An ordered monolayer of the carboxylic acid C8H8O2 (R-COOH → RCOO* + H*, R = benzyl, H* on a surface anion) on clean (-111) surface of monoclinic ZrO2 (2.25 molecules/nm², 1 per cell) was studied in rev-vdW-DF2, where its average number of bonds to the surface equals 2 per molecule and its average O–Zr bond length (molecule–surface) equals 2.24 Å.

An ordered monolayer of the carboxylic acid C3H6O2 (R-COOH → RCOO* + ½ H2, R = ethyl) on (111) face of bare rhodium (4.02 molecules/nm², 1 per cell) was studied in rev-vdW-DF2, where its average number of bonds to the surface equals 2 per molecule and its average O–Rh bond length (molecule–surface) equals 2.08 Å.

Within rev-vdW-DF2, an ordered monolayer of the thiol C6HF5S (R-SH → RS* + H*, R = pentafluorophenyl, H* on a surface anion) on bare rutile TiO2(110) (2.61 molecules/nm², 1 per cell) (remark: sensitive to the slab's thickness) is found to have an average number of bonds to the surface of 1 per molecule and a bond distance between the adsorbate S and the surface Ti of 2.45 Å.

An ordered monolayer of the aminosilane C10H17NSi (O-H* + R-SiMe2(NMe2) → O-SiMe2R* + HNMe2, R = phenyl) on hydroxylated alpha-Al2O3(1-102), 4.1 terminal OH nm⁻² and 4.1 bridging OH nm⁻² (2.74 molecules/nm², 2 per cell) was studied in rev-vdW-DF2, where its average number of bonds to the surface equals 1 per molecule and its average Si–O bond length (molecule–surface) equals 1.65 Å.